With r2SCAN+D3(BJ), we obtain for neutral V_Hf (3-fold site) in GaHf4N2 (P2_1/m) (relative to the pure elements, supercell of 28 atoms) (remark: doubtful: it includes the strain energy of another functional's geometry) an E_f of 2.4 eV.
Calculations on neutral Ag_Mg in Ag3Sc3Mg2 (P-1) (relative to the pure elements, supercell of 32 atoms) with rMS-RPBEl (remark: doubtful: it includes the strain energy of another functional's geometry) yield an E_f of -0.4 eV.
With SevenNet-l3i5 (machine-learned potential), we obtain for neutral V_S in ordered Hf2Se0.5S0.5 (P-6m2) (relative to the pure elements, supercell of 24 atoms) an E_f of 4.2 eV.
Calculations on a neutral As vacancy in HfAsO4F (C2/m) (28-atom cell, from the pure elements) with WC (remark: doubtful: it includes the strain energy of another functional's geometry) yield an E_f of 7.8 eV.
Calculations on neutral V_Mo in CuIrMo6 (Pm-3) (relative to the pure elements, supercell of 32 atoms) with DFT-HSE06 (remark: doubtful: it includes the strain energy of another functional's geometry) yield an E_f of 2.5 eV.
Calculations on a neutral Mn vacancy in CsLiMnTe2 (I-4m2) (45-atom cell, from the pure elements) with DFT-PBEsol (remark: not the ground state) yield an E_f of 0.6 eV.
With vdW-DF-cx, we obtain for neutral N_i in GaScCa (P4/nmm) (relative to the pure elements, supercell of 24 atoms) (remark: doubtful: it includes the strain energy of another functional's geometry) an E_f of -2.4 eV.
With DFT-HSE06, we obtain for neutral Mn_As in Mn2CaNAs (Cmcm) (relative to the pure elements, supercell of 30 atoms) (remark: doubtful: it includes the strain energy of another functional's geometry) an E_f of 5.0 eV.
With DFT-HSE06, we obtain for neutral Pt_P in PtSc6P2Se3 (P-1) (relative to the pure elements, supercell of 36 atoms) (remark: doubtful: it includes the strain energy of another functional's geometry) an E_f of 1.2 eV.
Calculations on a neutral Al vacancy in a sheet of CuAlTe2 (36-atom cell, from the pure elements) with PET-OMat-S (machine-learned potential) yield an E_f of 2.0 eV.
With DFT-HSE06, we obtain for neutral Vac_O (site 3 of 3) in VKS2O8 (C2/m) (relative to the pure elements, supercell of 36 atoms) (remark: doubtful: it includes the strain energy of another functional's geometry) an E_f of 3.3 eV.
Calculations on neutral V_Al in AlHfSr2O6 (Fm-3m) (relative to the pure elements, supercell of 40 atoms) with r2SCAN-L (remark: doubtful: it includes the strain energy of another functional's geometry) yield an E_f of 13.7 eV.
With DFT-HSE06, we obtain for neutral V_Mn in GaZn5Mn2 (Pbam) (relative to the pure elements, supercell of 32 atoms) (remark: doubtful: it includes the strain energy of another functional's geometry) an E_f of 0.6 eV.
With r2SCAN+rVV10, we obtain for neutral N_i in Al4CuNiCo2 (Amm2) (relative to the pure elements, supercell of 32 atoms) (remark: doubtful: it includes the strain energy of another functional's geometry) an E_f of 1.4 eV.
Calculations on a neutral C vacancy in Nb4V2CN5 (P3m1) (48-atom cell, from the pure elements) with DFT-r2SCAN yield an E_f of 1.5 eV.
With r2SCAN+D3(BJ)-ATM, we obtain for neutral V_Cu in CuYSi (P6_3/mmc) (relative to the pure elements, supercell of 24 atoms) an E_f of 1.3 eV.
Calculations on a neutral Br vacancy (site 3 of 3) in Sr4SbBr5 (C2/m) (30-atom cell, from the pure elements) with DFT-HSE06 yield an E_f of 4.2 eV.
Calculations on a neutral O interstitial in Ca2Au4AgAl3 (P-4m2) (30-atom cell, from the pure elements) with SevenNet-l3i5 (machine-learned potential) yield an E_f of -3.1 eV.
Calculations on a neutral Nb vacancy (8-fold site) in Nb2Te3 (P21/m) (30-atom cell, Te-rich) with DFT-HSE06 (remark: doubtful: it includes the strain energy of another functional's geometry) yield an E_f of 0.0 eV.
Calculations on a neutral Al vacancy (next to 2 As and 2 P) in Al4PAs2Sb (Amm2) (32-atom cell, from the pure elements) with vdW-DF2 (remark: doubtful: it includes the strain energy of another functional's geometry) yield an E_f of 3.9 eV.
With r2SCAN+D3(BJ), we obtain for neutral C_i in Zr10Si7 (P-31m) (34-atom host supercell, Si-rich regime) an E_f of -1.0 eV.
With DFT-PBEsol, we obtain for neutral V_Al (site 5 of 6) in Al6RhIr3 (P3m1) (relative to the pure elements, supercell of 30 atoms) an E_f of 3.3 eV.
With DFT (LDA), we obtain for neutral Pb_i in ZrPbSc2O6 (R3) (relative to the pure elements, supercell of 30 atoms) (remark: doubtful: it includes the strain energy of another functional's geometry) an E_f of 4.7 eV.
Calculations on neutral La_Ru in ZnRu2La2 (C2/m) (relative to the pure elements, supercell of 30 atoms) with r2SCAN+SOC (remark: doubtful: it includes the strain energy of another functional's geometry) yield an E_f of 1.1 eV.
With DFT-r2SCAN, we obtain for neutral V_Al (site 1 of 2) in AlY3O6 (R-3) (relative to the pure elements, supercell of 40 atoms) an E_f of 13.7 eV.
With r2SCAN+rVV10, we obtain for neutral H_i in Ga3BNAs3 (P1) (relative to the pure elements, supercell of 32 atoms) (remark: doubtful: it includes the strain energy of another functional's geometry) an E_f of -0.1 eV.
With vdW-DF3-opt1, we obtain for neutral V_Pd (13-fold site) in Al2Pd5 (P-1) (28-atom host supercell, Al-rich regime) (remark: doubtful: it includes the strain energy of another functional's geometry) an E_f of 0.8 eV.
Calculations on neutral As_Ru (next to 2 As and 4 P) in RuAsP (P2/m) (relative to the pure elements, supercell of 24 atoms) with MACE-MPA-0+D3(BJ) (machine-learned potential) yield an E_f of 2.8 eV.
With SOGGA, we obtain for neutral V_Ti in TiYMg6 (P4/mmm) (relative to the pure elements, supercell of 32 atoms) (remark: doubtful: it includes the strain energy of another functional's geometry) an E_f of 0.4 eV.
With DFT-r2SCAN, we obtain for a neutral Co vacancy (site 1 of 3) in La2Co3NiSi4 (P-4m2) (30-atom cell, from the pure elements) (remark: doubtful) an E_f of 1.6 eV.
Calculations on neutral V_Mg (site 2 of 2) in HgCd4Mg2Se7 (R3m) (relative to the pure elements, supercell of 42 atoms) with DFT-PBEsol yield an E_f of 5.0 eV.
With DFT-HSE06, we obtain for neutral Au_i in AlAu3Pd (C2/m) (relative to the pure elements, supercell of 30 atoms) (remark: doubtful: it includes the strain energy of another functional's geometry) an E_f of 2.5 eV.